Tc₂N₃F₃ (C2, #5) was studied in rev-vdW-DF2, where its formation energy equals -0.86 eV/atom.
Within HSE06@PBE, an atomically thin sheet of GaTe (in-plane uniaxial ε = +4%, ⊥ shortest lattice translation, other dimensions kept constant) is found to have an electron affinity of 3.23 eV.
Mn₃Ni₃AsP₂ (P6̄, #174) was studied in PBEsol, where its density of states within about 0.2 eV of the Fermi level equals 0.627 states/eV per atom, its spin polarisation near the Fermi level equals -58.71 % and its largest spin moment on one atom equals 2.269 μB.
Within SCAN, Ag₂CuSn (P2₁/m, #11) (ε_biax = -2.25% in the (010) plane, all other strains zero) is found to have a density of states within about 0.2 eV of the Fermi level of 0.236 states/eV per atom.
CaCoNiP₂ (I4̄m2, #119) was studied in PBE, where its density of states within about 0.2 eV of the Fermi level equals 0.694 states/eV per atom, its spin polarisation near the Fermi level equals -31.80 % and its largest spin moment on one atom equals 0.535 μB.
Within HSE06, ordered Cd₀.₅Hg₀.₅Br₂ (P4̄m2, #115) is found to have a computed band gap of 2.65 eV.
Ag₄PdNiSn₂ (P4̄m2, #115) (+1.5% [001]/[110] shear strain) was studied in MACE-MPA-0 (machine-learned potential) (remark: doubtful: it relaxed to a cell whose proportions differ from the given one's by over 8%), where its energy relative to the unstrained cell equals 0.351 meV/atom and its shear stress equals 0.417 GPa.
Within HSE06@PBE, ordered CdSe₀.₂₅Te₀.₇₅ (P3m1, #156) (ε_biax = +2% in the (0001) plane, all other strains zero) is found to have a computed band gap of 0.98 eV.
hexagonal GaN was studied in PBEsol, where its shear modulus (Hill average) equals 106.9 GPa, its Young's modulus (Hill average) equals 270.7 GPa, its elastic constant C11 equals 351.4 GPa, its elastic constant C12 equals 135.9 GPa and its elastic constant C13 equals 95.45 GPa. In experiments on GaN (P63mc), the shear modulus is 118 GPa, the Young's modulus is 320 GPa, the C11 is 390 GPa (298 K), the C12 is 145 GPa (298 K) and the C13 is 106 GPa (wurtzite).
ordered ZnS₀.₆Se₀.₄ (R3m, #160) (under 3 GPa) was studied in r2SCAN+D3(BJ)-ATM, where its hole mass (harmonic mean over directions) equals 0.392 m_e.
MgZnO2 (P-4m2) (-0.75% biaxial strain in the (001) plane) was studied in PET-OMat-S (machine-learned potential), where its energy relative to the unstrained cell equals 0.504 meV/atom and its mean in-plane stress, positive in tension equals -0.880 GPa.
Within PBE, zinc-blende ZnS (F4̄3m, #216) (+1% [110] uniaxial strain) is found to have a density of 3.992 g/cm³, a mean distance to the nearest neighbour of 2.358 Å, a shortest distance from S to its first shell of neighbours of 2.358 Å, a longest distance from S to its first shell of neighbours of 2.364 Å and a mean transverse strain of -0.284 %. When unstrained ZnS (α, cubic, F-43m) is measured, the density is 4.09 g/cm³ (293 K).
In2Ga3As5 (R3m) was studied in PBE, where its lattice constant a equals 4.193 Å, its lattice constant c equals 51.46 Å, its density equals 5.172 g/cm³ and its mean distance to the nearest neighbour equals 2.525 Å.
Sr₃HfTiO₇ (I4mm, #107) (ε_biax = -1.2% in the (001) plane) was studied in r2SCAN, where its computed smallest direct gap equals 2.628 eV.
Th₂Ag (I4/mcm, #140) (with the lattice vectors of Th₂In) was studied in SevenNet-l3i5 (machine-learned potential), where its lowest optical phonon at the zone centre (negative if imaginary) equals 30.02 cm⁻¹.
Within r2SCAN, WTi₃Se₅Te₃ (P3m1, #156) is found to have a density of states within about 0.4 eV of the Fermi level of 0.448 states/eV per atom.
Within PBE0, TaNb₂P₃ (Fdd2, #43) (+3% [010]/[001] shear strain) (remark: doubtful: the step to a band edge, which was taken from another method's bands, may not hold here) is found to have a computed band gap of 0.78 eV.
Within LDA+SOC, Cd (I4/mmm, #139) is found to have a density of states within about 0.2 eV of the Fermi level of 0.299 states/eV per atom and a mean Fermi velocity of 14.30 10⁵ m/s.
Within PBE, InGa₂P₃ (P6₃mc, #186) is found to have a shear modulus (Hill average) of 41.34 GPa, a Young's modulus (Hill average) of 103.2 GPa, an elastic constant C11 of 126.0 GPa, an elastic constant C12 of 42.69 GPa and an elastic constant C13 of 30.63 GPa.
AuAgZn6 (R-3m) was studied in PET-OMAD-S (machine-learned potential), where its formation energy equals -0.07 eV/atom.
Within r2SCAN, an atomically thin sheet of GaSe (strained +1.5% along both in-plane axes) is found to have a lowest optical phonon at the zone centre (negative if imaginary) of 57.29 cm⁻¹.
Within PBEsol, Si₄Ge₃C (P4̄3m, #215) (ε_biax = +2% in the (111) plane) is found to have an energy relative to the unstrained cell of 9.745 meV/atom and a mean in-plane stress, positive in tension of 4.265 GPa.
Within PET-OMat-S (machine-learned potential), Na₂MnNiO₄ (I4̄m2, #119) (ε_biax = -0.8% in the (100) plane) is found to have an energy relative to the unstrained cell of 0.829 meV/atom and a mean in-plane stress, positive in tension of -1.684 GPa.
Cd₂ZnSe₃ (I4̄m2, #119) was studied in Stillinger-Weber (force field), where its shear modulus (Hill average) equals 29.92 GPa, its Young's modulus (Hill average) equals 76.47 GPa, its elastic constant C11 equals 106.3 GPa, its elastic constant C12 equals 29.70 GPa, its elastic constant C13 equals 39.41 GPa and its elastic constant C33 equals 87.49 GPa.